DFT results

Calculations on HgBeSi2N4 (I-4) with DFT-r2SCAN yield a magnetization M of 0.00 μ_B/atom.